Calculated properties

| formula | symmetry | case | theory | remark | result |
|---|---|---|---|---|---|
| MoPt₂ | Immm | (001) facet, t_film = 8.3 Å | DFT (LDA) | - | surface energy 3.08 J/m² |
| ScPdAg | I4mm | (110) facet, t_film = 9.7 Å | DFT (PBEsol) | - | surface energy 1.27 J/m² |
| CaY₂Al₉ | R3̄m | Hf_{Ca} center, substitution level 1/4 | r²SCAN+SOC | doubtful: it includes the strain energy of another functional's geometry | substitution energy 1.15 eV |
| ZrNiGe | Pnma | (100) surface, 13.0 Å film | DFT (r2SCAN) | - | surface energy 2.28 J/m² |
| CdIn2O4 | I41/amd | As substituting for In, 1 in 8 | hybrid DFT (HSE06) | - | computed widest gap near the Fermi level 1.253 eV; computed gap between filled and empty levels 1.253 eV |
| CsNaZnS₂ | - | (001) surface slab, film thickness ~8 Å, plane indexed on the ordered lattice, Te replacing the outermost S atoms | hybrid DFT (HSE06) | - | computed smallest direct gap 2.748 eV |
| TaRh | P4/nmm | - | SevenNet-0 (machine-learned potential) | without LO-TO splitting | highest zone-center phonon frequency 215 cm⁻¹ |
| In₄GaAl₂P₇ | Imm2 | neutral v_{Al} center (site 1 of 2), calculated in a cell of 28 atoms | r²SCAN+rVV10 | - | computed gap between filled and empty levels 0.123 eV |
| Te₃SeO₈ | Pm | - | GW (G₀W₀@r²SCAN) | - | onset of strong absorption (10 per μm) 5.194 eV; reflectance at 589 nm 12.73 %; refractive index at 589 nm 2.109; extinction coefficient at 589 nm 0.000; refractive index at 193 nm 2.748; extinction coefficient at 193 nm 1.249 |
| Cd₃HgS₄ | Amm2 | - | DFT (PBEsol) | - | elastic Debye temperature 146.6 K |
| Hf₅SnSb₂ | I4/mcm | (101) facet, t_film = 7.5 Å | DFT (PBEsol) | - | density of states within about 0.2 eV of the Fermi level 1.014 states/eV per atom |
| TaNbW₂C₃ | R3m | N_{C} center (site 3 of 3), substitution level 1/12 | DFT (r2SCAN) | - | lattice constant a 3.072 Å; lattice constant c 30.25 Å; mean distance from the doped site to its 6 nearest neighbours 2.284 Å; change in volume per atom -0.178 % |
| TiV₂ | I4/mmm | (110) facet, t_film = 6.4 Å | r²SCAN+D3(BJ)-ATM | - | surface energy 2.67 J/m² |
| IrCo | P3̄m1 | (101̄1) facet, t_film = 6.6 Å | DFT (r2SCAN) | - | work function 4.59 eV |
| InGa₅P₄As₂ | C222 | Se_{As} center, substitution level 1/4 | vdW-DF-cx | doubtful: it includes the strain energy of another functional's geometry | substitution energy 0.40 eV |
| Ti₂Mo | I4/mmm | (001) facet, t_film = 9.4 Å | EAM (force field) | - | surface energy 1.43 J/m² |
| Al₅Se₈ | F4̄3m | (001) facet, t_film = 10.4 Å | hybrid DFT (HSE06) | - | computed band gap 0.00 eV |
| Pd2Sn | Pnma | Li substituting for Sn, 1 in 8 | DFT (r2SCAN) | - | density of states within about 0.4 eV of the Fermi level 0.298 states/eV per atom |
| BaCu₄P₂ | R3̄m | (101̄1) facet, t_film = 3.4 Å | DFT (r2SCAN) | - | mean distance to the nearest neighbour 2.340 Å; distance between the film's outermost nuclei 3.068 Å; shortest distance between two atoms 2.141 Å |
| Cu10Sn3 | P63/m | - | r²SCAN-L | doubtful: it includes the strain energy of another functional's geometry | formation energy 0.04 eV per atom |
| IrRh₅Pt₄ | P4/mmm | - | DFT (LDA) | doubtful: it includes the strain energy of another functional's geometry | formation energy 0.01 eV per atom |
| Hf₄SSe₆Te | Cm | neutral Te_{Se} center (site 4 of 6), pure-element reservoirs, 36-atom supercell | r²SCAN+D3(BJ)-ATM | doubtful: it includes the strain energy of another functional's geometry | formation energy 0.92 eV |
| Ba₃Ru₂BiO₉ | P3̄m1 | N_{O} center (next to 1 Ru), substitution level 1/18 | OFR2 | doubtful: it includes the strain energy of another functional's geometry | substitution energy 3.35 eV |
| HfZr₂Ag | P4/mmm | (110) facet, t_film = 8.9 Å | HSE12s | - | work function 3.88 eV |